Calculated properties

LDA predicts that the (110) facet of BeCN$_{2}$ (space group I$\bar{4}$2d, no. 122) (5.4 Å slab) has a calculated band gap of 4.84 eV.

HSE06 predicts that Au$_{3}$La$_{4}$Pb (space group Pmm2, no. 25) has a calculated band gap of 0.00 eV.

LDA predicts that the (010) facet of RhV$_{4}$ (space group C2/m, no. 12) (8.3 Å slab) has a calculated band gap of 0.00 eV.

HSE06 gives the (100) facet of As$_{4}$BeSn$_{2}$Zn (space group I$\bar{4}$2m, no. 121) (14.4 Å slab) a calculated band gap of 0.33 eV.

PBEsol gives the (010) surface of Nb2Co3Ag (space group Ama2) (8.3 Å film) a calculated band gap of 0.00 eV.

In experiments on bulk CdTe (F-43m), the band gap is 1.56 eV (bulk). PBEsol predicts that the (001) facet of CdTe (space group Pbca, no. 61) (8.0 Å slab) has a calculated band gap of 1.70 eV.

PBEsol+DMFT gives GaSb$_{2}$Ti$_{3}$Zr$_{3}$ (space group P$\bar{6}$2m, no. 189) a calculated band gap of 0.00 eV.

LDA gives a (001)-oriented film of Al$_{2}$CaGa (film thickness ~11 Å, plane indexed on the ordered lattice, Sn replacing the outermost Al atoms) a calculated band gap of 0.00 eV.